DFT results

Formula; System; Functional; Remark; Result
bare (100) face of TiN; "reaction C4H7O2* → C4H7O* + O* at a full inhibitor layer of butanoic acid (bound by nPrCOOH → C4H7O2* + ½ H2; 5.6 per nm²), cell footprint 1.78 nm²"; rev-vdW-DF2//r2SCAN+rVV10; r2SCAN+rVV10 missed its lab check on layers' densities and losses; activation barrier 2.39 eV
wz-CoO(0001) with 5.7 bridging OH nm⁻², as a model of the native oxide on cobalt; "reaction Mo(cht)(CO)3 → C10H7MoO3* + H* (by C-H scission, and then H2O leaves to the gas, taking the surface's OH with it; Mo(cht)(CO)3 = tricarbonyl(cycloheptatriene)molybdenum), cell footprint 1.40 nm²"; rev-vdW-DF2//r2SCAN+rVV10; "r2SCAN+rVV10 missed its lab check on barriers; a lower path may exist; includes a rearrangement of the surface; the adsorbed molecule has a nearly broken bond; this method nearly closes the oxide's gap"; activation barrier (from the adsorbed state) 1.40 eV
Ru(0001) at full monolayer H* coverage on fcc sites; reaction RuCp2 → Ru(C5H5)* + C5H5* (RuCp2 = bis(cyclopentadienyl)ruthenium), cell footprint 1.01 nm²; r2SCAN+rVV10; "this method missed its lab check on barriers; the saddle covers only part of the step; the saddle may be that of another motion"; "activation barrier (from the adsorbed state) 2.11 eV; transition-state energy (relative to the separated reactants) 1.48 eV"
OH-terminated amorphous HfO₂ (6.7 OH nm⁻²); reaction CoCp2 → Co(C5H5)* + C5H5* (CoCp2 = bis(cyclopentadienyl)cobalt), cell footprint 1.19 nm²; optB88-vdW//r2SCAN+rVV10; "r2SCAN+rVV10 missed its lab check on barriers; a lower path may exist; a spin crossing wasn't calculated; a structure isn't fully relaxed; its electronic state is in doubt; one patch of a glass that a learned potential made; the path was followed in a higher electronic state; the saddle covers only part of the step"; "activation barrier (from the adsorbed state) 1.97 eV; transition-state energy (relative to the separated reactants) 0.81 eV"